scalar-relativistic r²SCAN run on an isolated pair of neutral Li and Cu atoms, lowest electronic state found, the interaction energy over the bare nuclei's repulsion (remark: not checked against measurements) finished: screening function at r = 0.7 Å = 0.0357, screening function at r = 0.8 Å = 0.0240, screening function at r = 0.9 Å = 0.0161, screening function at r = 1 Å = 0.0109, screening function at r = 1.1 Å = 0.00735, screening function at r = 1.2 Å = 0.00487
r²SCAN molecular dynamics run on rearranged form of amorphous SiO2 with F, one impact of a neutral 5 eV Cl atom, incident along the normal, aimed at a point 0.1 Å from the highest Si atom, on a line that passes 0.89 Å from F 0.8 Å above the top and 0.10 Å from Si 0.4 Å below the top, slab at 0 K, depths below the host's highest atom, negative above it (remark: one trajectory, not a mean; a learned potential made the glass) finished: distance between the projectile and the closest atom at time 1.3 fs = 3.26 Å, distance between the projectile and the closest atom at time 13.3 fs = 2.65 Å, distance between the projectile and the closest atom at time 25.4 fs = 2.08 Å, distance between the projectile and the closest atom at time 35.2 fs = 1.85 Å, distance between the projectile and the closest atom at time 42.4 fs = 1.96 Å, distance between the projectile and the closest atom at time 70.4 fs = 2.12 Å